Crystal & Symmetry & Functional & Unit-cell edge length a [angstrom] & Unit-cell parameter c [angstrom] & Density ρ [g/cm3] & Nearest-neighbor distance averaged over all atoms [angstrom] & Average spacing between adjacent layers [angstrom] & lab value \\
\hline
CoRe2O8 & P-3m1 & r2SCAN+rVV10 & 5.681 & 5.888 & 5.644 & 1.761 & 5.888 & a = 5.729, c = 6.12 Å (trigonal); CoRe2O8 (phase not stated): density = 5.33 g/cm³ \\